According to hybrid DFT (HSE06), Mo on Zr's site in ZrO2 in P42/nmc has a distance between Mo and its nearest neighbor O in the -1 charge state of 2.09 Å, a magnitude of the Mo displacement from its lattice site for defect charge -1 of 0.00 Å, a distance between Mo and its nearest neighbor O in the -2 charge state of 2.04 Å and a magnitude of the Mo displacement from its lattice site for defect charge -2 of 0.31 Å.
According to DFT (r2SCAN), a Mo interstitial (Mo_i) in ZnO (remark: the guest may have taken a host atom's site; this charge state isn't settled) has a distance between Mo and its nearest neighbor O in the +6 charge state of 1.79 Å, a distance between Mo and its nearest neighbor O in the +5 charge state of 1.83 Å and a distance between Mo and its nearest neighbor O in the +4 charge state of 1.89 Å.